Calculated properties

With r2SCAN, we obtain for Cl interstitial defect in amorphous Ga2O3 (at a site where it rests at charge -1 as a chloride ion, with Cl bonded to Ga at 2.30 Å, Fermi level at the conduction band minimum, against ½Cl2) (remark: a learned potential made the glass; not checked against measurements; one site in one model) an E^f (q = -1) of -1.06 eV.
With CCSD(T)//ωB97X-D3(BJ), we obtain for the dissociative (e,2e) ionization of gas-phase W(NH3) to W⁺ and neutral NH3 (remark: not checked against measurements) a thermochemical threshold Eth(0 K) of 8.69 eV.
Calculations on an isolated pair of neutral He and Cr atoms (lowest electronic state found, classical scattering by the repulsive part of the potential, by centre-of-mass energy) with scalar-relativistic PBE0 (remark: not checked against measurements) yield a σm at 100 eV of 1.22 Å², a σm at 300 eV of 0.569 Å², a σm at 1000 eV of 0.219 Å² and a σm at 3000 eV of 0.0721 Å².
Calculations on Al on Si's site in diamond cubic Si in Fd-3m (charge -1, no free-carrier scattering, 1e20 defects/cm³) with HSE06 (partly with r2SCAN force constants) + T-matrix and Boltzmann transport (remark: the same calculation in r2SCAN missed its lab check on dopants that give free carriers) yield an avg. phonon-defect relaxation rate 1/τ_def (f = 1 THz) of 0.019 ns⁻¹, an avg. phonon-defect relaxation rate 1/τ_def (f = 1.5 THz) of 0.10 ns⁻¹, an avg. phonon-defect relaxation rate 1/τ_def (f = 2 THz) of 0.35 ns⁻¹, an avg. phonon-defect relaxation rate 1/τ_def (f = 3 THz) of 3.6 ns⁻¹, an avg. phonon-defect relaxation rate 1/τ_def (f = 4 THz) of 46 ns⁻¹ and an avg. phonon-defect relaxation rate 1/τ_def (f = 6 THz) of 36 ns⁻¹.
Calculations on the reaction GaCl3(g) + H* → GaCl2* + HCl(g) (exchange with a surface group; the molecule's Cl atom bonds to the surface group's H atom, and the rest of the molecule stays on the surface) at a surface N adatom on H-covered GaN(0001)-2×2 with N adatoms (1.05 nm² cell) with rev-vdW-DF2//r2SCAN+rVV10 (remark: not checked against measurements) yield an E_ads before reaction (negative = bound) of -2.83 eV, an E_rxn (separated products vs. separated reactants) of 0.52 eV, an energy of the adsorbed products relative to the separated reactants, before desorption of 0.12 eV and an E_des of the gaseous product of 0.40 eV.
Calculations on wurtzite AlN with La on 16.7% of the cation sites ((0001) film at -3% biaxial strain, one quasi-random Al40La8N48 cell, single domain) with LDA (remark: not checked against measurements) yield an e33 of 0.97 C/m2, an e31 of -0.79 C/m2, an e15 of -0.87 C/m2 and an e31,f of -1.12 C/m2.
Calculations on the Ag(Mg) defect in magnesium oxide (most stable configuration of each charge state) with DD-r2SCAN (remark: the supercell may bias an open shell's anisotropy; not checked against measurements) yield a triply degenerate eigenvalue of the elastic dipole tensor (q = +1, EF = Ev, > 0 for dilatation of the crystal) of 6.0 eV.
Calculations on an adlayer of TiCp on Al-terminated γ-TiAl(110) (periodic surface cell of 1.83 square nanometres) with rev-vdW-DF2 (remark: the program warned about an electronic state) yield a φ (coverage 0.5 nm⁻²) of 4.14 eV, an average net Bader charge on each adsorbate at 0.5 nm^-2 of 0.47 e, a φ (coverage 1.1 nm⁻²) of 4.08 eV, an average net Bader charge on each adsorbate at 1.1 nm^-2 of 0.45 e, a φ (coverage 1.6 nm⁻²) of 3.98 eV and an average net Bader charge on each adsorbate at 1.6 nm^-2 of 0.42 e.